DFT results

Compound & Case & Method & Remark & Result \\
\hline
the reaction CH3* → CH2* + H* on Si-terminated TaSi2(10-12) & - & harmonic transition-state theory on optB88-vdW//rev-vdW-DF2 & the same calculation in rev-vdW-DF2 missed its lab check on barriers; the surface itself rearranges & log10 of the backward rate constant in s⁻¹ (300 °C, per site at unit coverages) 7.6 \\
reaction Si2H6* → 2 SiH3* on Si-terminated C54-TiSi2(111) precovered with 8.8 Si per nm² & slab cell with a surface area of 1.36 nm² & harmonic transition-state theory on RPBE//rev-vdW-DF2 & - & log10 of the backward rate constant in s⁻¹ (300 °C, per site at unit coverages) -4.6; log10 of the reaction probability per collision from the gas (300 °C) -14.9 \\
dissociation of adsorbed SiFN(CH$_3$)$_2$ into SiN(CH$_3$)$_2$* and F* on Si-terminated t-MoSi$_2$(112) (tetragonal) & - & harmonic transition-state theory on optB88-vdW//rev-vdW-DF2 & the same calculation in rev-vdW-DF2 missed its lab check on barriers & log10 of the backward rate constant in s⁻¹ (300 °C, per site at unit coverages) 5.0 \\
splitting of surface-bound Mo(NH$_2$)Cl$_2$ into surface-bound Mo(NH$_2$)Cl and one chlorine adatom on the (001) face of beta-Mo$_2$N terminated by molybdenum and nitrogen & - & harmonic transition-state theory on optB88-vdW//rev-vdW-DF2 & the same calculation in rev-vdW-DF2 missed its lab check on barriers; the program warned about an electronic state & log10 of the backward rate constant in s⁻¹ (300 °C, per site at unit coverages) 10.2 \\
the reaction AlHCl* → AlCl* + H* on Al/Rh-terminated RhAl(110) & - & harmonic transition-state theory on r2SCAN+rVV10//rev-vdW-DF2 & the same calculation in rev-vdW-DF2 missed its lab check on barriers & log10 of the backward rate constant in s⁻¹ (300 °C, per site at unit coverages) 12.1 \\
reaction Co(CH3CH(CH3)NCHCNCH(CH3)CH3)(iPr-dad)* → Co(iPr-dad)* + CH3CH(CH3)NCHCNCH(CH3)CH3* on Si-terminated CoSi2(111) & iPr-dad: 1,4-diisopropyl-1,4-diazabutadiene & harmonic transition-state theory on optB88-vdW//rev-vdW-DF2 & the same calculation in rev-vdW-DF2 missed its lab check on barriers; the barrier may be too low, as DFT didn't follow the whole path; the barrier may be far too high, as the path may not begin at the reactant's lowest pose; DFT didn't follow the whole path & log10 of the backward rate constant in s⁻¹ (300 °C, per site at unit coverages) -1.2 \\
reaction Ir(EtCp)(cod)* → Ir(EtCp)* + cod* on Al/Ir-terminated IrAl(110) & cod: 1,5-cyclooctadiene & harmonic transition-state theory on RPBE//rev-vdW-DF2 & the path may rise further; only an estimate, as no saddle converged & log10 of the backward rate constant in s⁻¹ (300 °C, per site at unit coverages) -11.5; log10 of the reaction probability per collision from the gas (300 °C) -25.6 \\
the reaction NbCl2* → NbCl* + Cl* on Si-terminated NbSi2(10-12) & - & harmonic transition-state theory on rev-vdW-DF2 & this method missed its lab check on barriers; the saddle has no imaginary mode on a rigid slab & log10 of the backward rate constant in s⁻¹ (300 °C, per site at unit coverages) 8.6 \\
detachment of a ligand from Ir(acac)3* to form Ir(acac)2* and acac* on the (111) facet of iridium & acac: acetylacetonate & harmonic transition-state theory on RPBE//rev-vdW-DF2 & the barrier may be far too high, as the path may not begin at the reactant's lowest pose; DFT didn't follow the whole path & log10 of the backward rate constant in s⁻¹ (300 °C, per site at unit coverages) -1.6; log10 of the reaction probability per collision from the gas (300 °C) -33.2 \\
dissociation of adsorbed HCl into adsorbed Cl and H on Mo(110) with 8.0 preadsorbed N atoms per nm² & slab cell with a surface area of 1.12 nm² & harmonic transition-state theory on optB88-vdW//rev-vdW-DF2 & the same calculation in rev-vdW-DF2 missed its lab check on clean surfaces' barriers & log10 of the backward rate constant in s⁻¹ (300 °C, per site at unit coverages) -0.4 \\
elementary step OH* → H* + O* on the Si-terminated (011) facet of PtSi (indexed in the cell with b < a < c) & - & harmonic transition-state theory on rev-vdW-DF2 & this method missed its lab check on barriers; the surface itself rearranges & log10 of the backward rate constant in s⁻¹ (300 °C, per site at unit coverages) 3.7 \\
CH$_2$C(CH$_2$)NH$_2$_ads → CH$_2$C(CH$_2$)NH_ads + H_ads on aluminum-terminated theta-phase CuAl$_2$(001) & - & harmonic transition-state theory on optB88-vdW//rev-vdW-DF2 & the same calculation in rev-vdW-DF2 missed its lab check on barriers; the surface itself rearranges & log10 of the backward rate constant in s⁻¹ (300 °C, per site at unit coverages) -1.6 \\
the reaction C6H6* → CHCHCHCHCHCH* on Co(0001) & - & harmonic transition-state theory on RPBE//rev-vdW-DF2 & - & log10 of the backward rate constant in s⁻¹ (300 °C) 10.2; log10 of the reaction probability per collision from the gas (300 °C) -14.4 \\
surface reaction SiF(ads) + H(ads) → HF(ads) + Si(ads) on Ni-terminated δ-Ni$_2$Si(100) (lattice parameters b < a < c) & - & harmonic transition-state theory on RPBE//rev-vdW-DF2 & the surface itself rearranges & log10 of the backward rate constant in s⁻¹ (300 °C, per site at unit coverages) 6.4 \\
O$_3$* dissociation into O$_2$* + O* on the Rh(111) surface at an acac coverage of 1.9 nm⁻² & 1.57 nm² cell, acac: acetylacetonate & harmonic transition-state theory on r2SCAN+rVV10//rev-vdW-DF2 & the same calculation in rev-vdW-DF2 missed its lab check on clean surfaces' barriers; the layer rearranges into a higher form than its reference, and a lower one may exist; no saddle, as the path falls straight to the products; the slab's lower magnetic state isn't used; may be too fast, as any rise to the separated fragments isn't counted; a reactant or product has no intact minimum & log10 of the backward rate constant in s⁻¹ (300 °C, per site at unit coverages) -9.0 \\
the reaction Co(tmeda)Cl2* + Al(C2H5)2* → Co(tmeda)Cl* + Al(C2H5)2Cl* on Al/Co-terminated CoAl(110) & tmeda: tetramethylethylenediamine & harmonic transition-state theory on RPBE//rev-vdW-DF2 & only an estimate, as no saddle converged & log10 of the backward rate constant in s⁻¹ (300 °C, per site at unit coverages) -1.1 \\